[DFT (PBEsol)] tetragonal BaZrO3 (BZO) (I4/mcm, No. 140), Ti-for-Ba substitution, 1 of 6 replaced: net spin magnetization integrated over the cell = 1.998 Bohr magnetons, largest single-site spin moment (m_max) = 1.021 Bohr magnetons
[hybrid DFT (HSE06)] Ag4 Zn5, (100)-cut slab, approximately 8 Å thick, {110} in cubic notation, with gold replacing the outermost silver: work function φ = 4.20 eV
[PET-MAD-S 1.6 (machine-learned potential)] Ca2VIr3 (P63/mmc), neutral V vacancy, 36-atom cell, from the pure elements: defect formation enthalpy ΔH_f = 2.71 eV
[DFT-LDA] rhombohedral C1 Mn2 Zn1 (R3m, No. 160), (11-20) slab, 8.4 Å thick film (remark: doubtful: it includes the strain energy of another functional's geometry): surface energy per unit area = 2.77 J/m^2
[hybrid DFT (HSE06)] orthorhombic BaZnOS (barium zinc oxysulfide) (Pca21, No. 29), (100) slab, 12.5 Å thick film: calculated band-gap energy = 3.15 eV; vs expt.: bulk BaZnOS (orthorhombic): band gap = 3.9 eV
[DFT (r2SCAN)] SrMgAg2Zn2 (P-3m1): ΔE_f = -0.23 eV per atom
[hybrid DFT (HSE06)] tetragonal Co1 Pd1 Ti4 (P4/mmm, No. 123), (110) slab, 8.5 Å thick film: calculated band-gap energy = 0.00 eV
[DFT (PBEsol)] tetragonal Li3 O4 U1 (I4/mmm, No. 139), neutral vacant U site, supercell size: 40 atoms: net spin magnetization integrated over the cell = 1 Bohr magnetons
[optB88-vdW] tetragonal La3 Rh1 Se2 (I4/mmm, No. 139): electronic DOS in a window of about ±0.2 eV centered on the Fermi energy = 0.707 states/eV per atom
[DFT (PBEsol)] hexagonal Al3 Cr1 Ge2 La3 (P-62m, No. 189), (10-10) slab, 12.4 Å thick film: electronic DOS in a window of about ±0.2 eV centered on the Fermi energy = 0.572 states/eV per atom, DOS spin polarization near E_F = 1.66 %, largest single-site spin moment (m_max) = 2.737 Bohr magnetons
[DFT (PBEsol)] rhombohedral AgInSe2 (silver indium diselenide) (R-3m, No. 166), Cd-for-Ag substitution, 1 of 7 replaced: substitution energy E_sub = -0.95 eV
[DFT (r2SCAN)] rhombohedral Sc2Te3 (scandium sesquitelluride) (R-3, No. 148), (11-20) slab, 7.0 Å thick film: ionization energy = 5.84 eV
[hybrid DFT (HSE06)] monoclinic ordered Mg0.75Zn0.25Cu2 (Cm, No. 8), neutral Zn on the Cu site (site 2 of 6), relative to the pure elements, supercell of 36 atoms (remark: doubtful: it includes the strain energy of another functional's geometry): defect formation enthalpy ΔH_f = -0.11 eV
[hybrid DFT (HSE06)] cubic Fe5 Hf1 (F-43m, No. 216), Al-for-Fe substitution (16-fold site), 1 of 20 replaced: electronic DOS in a window of about ±0.4 eV centered on the Fermi energy = 0.406 states/eV per atom, DOS spin polarization near E_F = -24.45 %, net spin magnetization integrated over the cell = 44.56 Bohr magnetons, largest single-site spin moment (m_max) = 3.121 Bohr magnetons
[OFR2] trigonal Ag1 Ga2 Pd2 Sc1 (P-3m1, No. 164), (11-20) slab, 8.8 Å thick film: work function φ = 4.34 eV
[TASK] monoclinic Co4 Ga3 Hf2 (C2/m, No. 12): total magnetic moment per atom = 0.15 μ_B/atom